r2SCAN+rVV10 run on As₂Se₃ in non-crystalline form, reaction Se-Se + HCl → Se-Cl + H-Se of one molecule with one Se-Se bond, at one 2.36 Å bond picked for a low transition state, with the attacked Se bonded to 1 Se and 1 As, and the leaving Se to 1 Se and 1 As at an angle of 99° to the bond, at the transition state (remark: a learned potential made the glass; other bonds change too; the highest of 2 saddles; a higher saddle may lie on the way) finished: distance d between the Se at the site of attack and the leaving Se = 2.86 Å, Se–Cl_mol distance at the attacked Se = 4.07 Å, distance d(Cl–H) between the molecule's Cl and the H being transferred = 2.81 Å, Se(leaving)–H(transferred) distance = 1.48 Å